[r2SCAN] hexagonal Pt5Al in #189, (10-10)-oriented surface: surface energy γ = 1.69 J/m^2
[r2SCAN] hexagonal Y3Co13B2 in #191: V/N = 12.8 A^3/atom
[r2SCAN] tetragonal Zr9S2 in #141: rigidity modulus = 54 GPa, tensile modulus = 140 GPa
[PBEsol] cubic Dy6Ni16Si7 in #225: V/N = 13.5 A^3/atom